| Crystal | Space group | System | Functional | Remark | Result |
|---|---|---|---|---|---|
| Co₄Pt₅Cd | P4/mmm, tetragonal | in the Co₄Pt₅Zn lattice | PBEsol | doubtful | magnetocrystalline anisotropy (positive for an easy axis) -0.060 meV/atom; magnetocrystalline anisotropy per volume (positive for an easy axis) -0.731 MJ/m³ |
| Co₄Fe₃Ni | P4̄m2, tetragonal | - | PBEsol | doubtful | magnetocrystalline anisotropy (positive for an easy axis) -0.032 meV/atom; magnetocrystalline anisotropy per volume (positive for an easy axis) -0.473 MJ/m³ |
| MnPt₃Ni₄ | P4/mmm, tetragonal | +0.5% (001) biaxial strain | LDA | not the ground state; doubtful | magnetocrystalline anisotropy (positive for an easy axis) 0.149 meV/atom; magnetocrystalline anisotropy per volume (positive for an easy axis) 1.979 MJ/m³; orbital moment of the most magnetic element 0.010 μB; energy relative to the unstrained cell 5.020 meV/atom; mean in-plane stress, positive in tension 0.612 GPa |
| CoPt₂Pd | P4/mmm, tetragonal | - | PBEsol | doubtful | magnetocrystalline anisotropy (positive for an easy axis) 1.078 meV/atom; magnetocrystalline anisotropy per volume (positive for an easy axis) 12.47 MJ/m³ |
| FeCoPtPd | Pmmm | on the lattice of FeCoPtNi | PBEsol | doubtful | magnetocrystalline anisotropy (positive for an easy axis) 0.708 meV/atom; magnetocrystalline anisotropy per volume (positive for an easy axis) 9.523 MJ/m³ |
| Sc₂IrCo | P4/mmm, tetragonal | - | N12 | doubtful | magnetocrystalline anisotropy (positive for an easy axis) -0.040 meV/atom; magnetocrystalline anisotropy per volume (positive for an easy axis) -0.418 MJ/m³ |
| Fe₃PtNi₂ | P3m1, trigonal | - | LDA | doubtful | magnetocrystalline anisotropy (positive for an easy axis) 0.257 meV/atom; magnetocrystalline anisotropy per volume (positive for an easy axis) 3.571 MJ/m³ |
| CoPt₄Zn | P4/mmm, tetragonal | - | rVV10 | doubtful | magnetocrystalline anisotropy (positive for an easy axis) -0.067 meV/atom; magnetocrystalline anisotropy per volume (positive for an easy axis) -0.720 MJ/m³ |
| TaIrCo₆ | P4/mmm, tetragonal | - | PBEsol | doubtful | magnetocrystalline anisotropy (positive for an easy axis) 0.105 meV/atom; magnetocrystalline anisotropy per volume (positive for an easy axis) 1.477 MJ/m³ |
| MnIr₅Al₄ | P4/mmm, tetragonal | - | PBEsol | doubtful | magnetocrystalline anisotropy (positive for an easy axis) -0.103 meV/atom; magnetocrystalline anisotropy per volume (positive for an easy axis) -1.230 MJ/m³ |
| Co₄Pt₅In | P4/mmm, tetragonal | - | PBEsol | doubtful | magnetocrystalline anisotropy (positive for an easy axis) -0.329 meV/atom; magnetocrystalline anisotropy per volume (positive for an easy axis) -3.836 MJ/m³ |
| CoNi₃Se₄ | P4̄3m, cubic | -1.5% biaxial strain parallel to (110), zero out-of-plane strain | PBEsol | doubtful: differences from other cells or methods may come from unequal k-meshes, smearings or other settings | magnetocrystalline anisotropy (positive for an easy axis) 0.001 meV/atom; magnetocrystalline anisotropy per volume (positive for an easy axis) 0.005 MJ/m³ |